Task: estimate the r2SCAN result for MnRhPtAl [F-43m] (remark: without LO-TO splitting).
Answer: highest Γ-point phonon frequency 280 cm-1

Task: estimate the HSE06 result for the (11-20) surface of Co2AgAl [P-6m2] (8.0 Å film) (remark: doubtful: the run may have ended in a false, metastable or unconverged electronic or spin state).
Answer: electron work function 4.22 eV

Task: estimate the BEEF-vdW result for the (100) surface of Be4B [P4/nmm] (5.0 Å film).
Answer: γ_surf 2.27 J/m²

Q: What does HSE06 give for Cr3WMo2C6 [P3m1]?
A: The ΔE_f is 0.22 eV per atom.

Task: estimate the HSE06 result for a neutral nitrogen-site vacancy (V_N) (next to 1 Mo, 2 Ti and 3 Zr) in Zr3TiMo2N6 [P-1] (36-atom cell).
Answer: density of states N(E) averaged over approximately E_F ± 0.4 eV 0.293 states/eV per atom

Task: estimate the r2SCAN result for the (110) surface of Pt5Pd [P4/mmm] (3.9 Å film).
Answer: average distance from each atom to its closest neighbor 2.697 angstrom, slab thickness between the outermost nuclei 1.968 angstrom and shortest interatomic contact 2.661 angstrom

Q: What does HSE06 give for the (001) surface of CaV2O6 [C2/c] (8.3 Å film)?
A: The γ_surf is 0.56 J/m².

Task: estimate the rVV10 result for PbMnBr4 [P2/m].
Answer: ΔE_f -1.07 eV per atom

Task: estimate the r2SCAN result for the (100) surface of Cu2GeSe2Te [Imm2] (8.1 Å film).
Answer: γ_surf 0.35 J/m²

Task: estimate the r2SCAN result for Sb substituting for Sn in SnSi7 [I-42m] (1 in 4).
Answer: unit cell dimension a 5.601 angstrom, lattice parameter c 11.02 angstrom, average nearest-neighbor distance at the 4-coordinate dopant site 2.605 angstrom and ΔV/V (per-atom volumes) -0.211 %

Task: estimate the WC result for the (100) surface of Li2MgTiO4 [I-4m2] (6.0 Å film) (remark: doubtful: it includes the strain energy of another functional's geometry).
Answer: γ_surf 0.95 J/m²

Q: What does r2SCAN give for neutral interstitial arsenic (As_i) in Ga3AsSb2 [Pmm2] (24-atom cell)?
A: The maximum host-atom displacement is 1.346 angstrom.

Task: estimate the HSE06 result for V2PdAu5 [I4/mmm] (remark: doubtful: it includes the strain energy of another functional's geometry).
Answer: energy relative to the composition-weighted average of VPd3 and VAu3 in their Pm-3m forms -15.82 meV per atom

Q: What does PET-MAD-S 1.6 (machine-learned potential) give for Sr2PdGa3 [P-6m2]?
A: The C44 is 25.81 GPa, the ν_H is 0.265, the longitudinal acoustic velocity (polycrystalline average) is 4.091 km s⁻¹, the aggregate shear-wave velocity V_S is 2.313 km s⁻¹ and the θ_D^el is 261.6 K.

Task: estimate the v2-sregTM result for BaPdAlSi2 [I-4m2].
Answer: density of states N(E) averaged over approximately E_F ± 0.2 eV 0.285 states/eV per atom

Task: estimate the r2SCAN+rVV10 result for CsCl-type LaIn [Pm-3m].
Answer: density of states N(E) averaged over approximately E_F ± 0.4 eV 0.592 states/eV per atom